HgCu₂Cs₃Cl₉ (P3̄m1) by r2SCAN+rVV10 -> nearest-neighbour bond length d(Cu–Cl) 2.44 Å, nearest-neighbour bond length d(Hg–Cl) 2.65 Å, nearest-neighbour bond length d(Cs–Cl) 3.52 Å
BiSrBaAt (R3m) by r2SCAN+rVV10 -> VB1–VB2 splitting 0.00 eV
CaFeRhGe2 (I-4m2) by r2SCAN -> electric field gradient (EFG) Vzz at rhodium nuclei 1.02 ×10²¹ V/m², Rh quadrupolar asymmetry parameter ηQ 0.79, electric field gradient (EFG) Vzz at germanium nuclei 6.31 ×10²¹ V/m², Ge quadrupolar asymmetry parameter ηQ 0.77, unsigned quadrupole coupling constant (QCC) of Ge 29.9 MHz, frequency of the uppermost Ge NQR line 4.73 MHz
Y4CSe3 (I4/mmm) by r2SCAN -> 400–700 nm absorption cross section per volume of a sphere in water in the small-particle limit 14 μm²/μm³, 700–1350 nm absorption cross section per volume of a sphere in water in the small-particle limit 23 μm²/μm³
Co₃MnP₄ (Pm) by r2SCAN -> local magnetic moment on Mn 1.04 μB
C₂H₁₂B₂N₂ (P2₁/c) by r2SCAN+rVV10 -> VB1–VB2 splitting 0.00 eV
RhMn₂Se₄ (Cm) by r2SCAN -> volume 20 A^3/atom
Mn₄MgS₈ (F4̄3m) by r2SCAN -> DOS at the Fermi level 0.31 per eV per atom
In₃Cu₈Hf (R3m) by r2SCAN -> lightness in the CIE L*a*b* color space 85, colour parameter a* 1, CIE b* 5, CIELAB chroma C* 5
Mg3Rh2PtIn3 (P-62m) by r2SCAN -> ρ × λ (worst axis) 17.7 ×10⁻¹⁶ Ω m²
CH₃O₃ (P2₁/c) by r2SCAN+rVV10 -> n-type DOS effective mass 5.5 m0, conduction band effective density of states Nc at 300 K 3.2e+20 cm^-3, energy offset of the second conduction band from the first 0.00 eV, valence-band hole effective mass 3.9 m0, hole DOS mass mdh 8.5 m0, effective valence band density of states (300 K) 6.2e+20 cm^-3
Ag₆TeO₈ (R3̄) by r2SCAN -> magnetization M 0.0 Bohr magnetons per atom
RbSrFe2Br8 (P1) by r2SCAN+U+rVV10 -> magnetization M 0.0 Bohr magnetons per atom
Ni₂Mg₂Y₃ (Cmmm) by r2SCAN -> average QTAIM atomic volume of Y 20.1 Å³, average QTAIM atomic volume of Mg 26.5 Å³, average QTAIM atomic volume of Ni 23.4 Å³
AlFe₂Y₂ (P4/mbm) by r2SCAN -> spectral width of the indefinite-permittivity range 0.00 eV, interband ε2 averaged over 800–2500 nm 36
Co₂KCsBr₈ (P1̄) by r2SCAN+U+rVV10 -> Weiss temperature -41 K